Simulation summary

Crystal; Symmetry; Case; Theory; Theoretical widest band gap in the vicinity of the Fermi level [eV]; Theoretical energy separation between the highest filled and lowest empty states [eV]
In2GaAlS6; C2/c; Ge_Ga, site fraction 1/4; DFT-LDA; 0.903; 0.000